tetragonal MoCo₃Pt₄ (I4/mmm, tetragonal) was studied in vdW-DF, where its magnetic moment equals 0.69 μB/atom.